Computed values

Crystal & Space group & Method & Result & measured \\
\hline
orthorhombic HfWN2 & Imm2, orthorhombic & DFT (PBEsol) & DOS within ~0.2 eV of EF 0.271 states/eV per atom & - \\
rock-salt lithium chloride & - & DFT (PBEsol) & a 5.061 Å; mass per unit volume 2.172 g/cc; average nearest-neighbor distance ⟨dNN⟩ 2.530 Å & a = 5.14 Å (cubic, 298 K, asymmetric X-ray film method), density 2.068 g/cm³ (rock salt, 295 K, X-ray density) \\